First-principles data

Q: What does r²SCAN give for Ti2Ge3Si [C2221, No. 20]?
A: The ρλ product is 14.4 10⁻¹⁶ Ω m², the resistivity times electron mean free path along the axis where the product is smallest is 12.1 10⁻¹⁶ Ω m², the worst-axis ρλ product is 16.3 10⁻¹⁶ Ω m² and the current spin polarisation (positive for majority spin) is 0.00 %.

Q: What does G₀W₀@r2SCAN give for C2H4B2O2 [C2/c]?
A: The theoretical smallest direct gap from G0W0 with spin-orbit coupling is 6.76 eV and the theoretical Eg,dir − Eg (G0W0+SOC) is 0.00 eV.

Task: estimate the r2SCAN, against HSE06's band edges result for Pd on Mg's site in Mg3CdS4 [P-43m].
Answer: donor level below the CBM 2.65 eV, acceptor ionization energy 2.34 eV and ionization energy of the deepest defect level, measured from the nearer band edge 1.43 eV

Task: estimate the r²SCAN result for the neutral point defect V_Zr in Zr6PtSn [Pm-3, No. 200] (Zr-rich).
Answer: formation enthalpy 2.2 eV

Q: What does r2SCANh give for Sr16Ge7O29(CO3) [P1, No. 1] (no spin)?
A: The volumetric mass density is 4.91 g cm⁻³.

Task: estimate the the study of a molecule's splitting in DFT (r2SCAN, on a path from the gas that only a learned potential relaxed) result for a (110) slab of cubic antiperovskite Ca3BiN (remark: on (110)).
Answer: r²SCAN barrier height Eb for dissociative chemisorption of gaseous H2 0 eV

Q: What does r2SCANh give for K2AgAs [Cmcm, No. 63]?
A: The formation energy from the elements is -0.5 eV per atom.

Task: estimate the HSE06+D3 result for BiIn7Sb24S48 [Cm, No. 8].
Answer: cell volume per atom 24 A^3/atom

Task: estimate the r²SCAN result for Hf2ZrIrN [Cmcm, No. 63].
Answer: volumetric mass density 13.16 g cm⁻³, E_hull (compound itself excluded from the hull) 8 meV/atom, E_coh per atom 7.36 eV per atom and Fermi-level density of states 0.42 per eV per atom

Q: What does the study of adsorption in HSE06 (starting from r2SCAN's structures) give for the (110) surface of Ti5In2Sb [I4/mcm]?
A: The Ead of H using HSE06 is -0.727 eV.

Q: What does HSE06+D3 give for Cd4SeS3 [Pmn21, No. 31]?
A: The formation energy from the elements is -0.7 eV per atom.

Q: What does r²SCAN give for HfWSi [Pnma, No. 62]?
A: The B0 is 211 GPa.

Q: What does RPBE give for a (100) slab of Gd3HgC [Pm-3m, No. 221]?
A: The RPBE ΔE_ads(*N) is -1.50 eV.

Task: estimate the r2SCANh result for Ag3PSe4 [Pmn21, No. 31].
Answer: formation energy from the elements -0.2 eV per atom

Task: estimate the RPBE result for a (001) slab of ZrMnFe [Amm2, No. 38].
Answer: RPBE ΔE_ads(*H) -0.81 eV, E_ads of CH3 (RPBE) 0.04 eV and RPBE-calculated ΔE_ads(H) − ΔE_ads(CH3) -0.85 eV

Q: What does r2SCAN+rVV10 give for InGaN2 [I-42d, No. 122]?
A: The net magnetization is 0.0 μB/atom.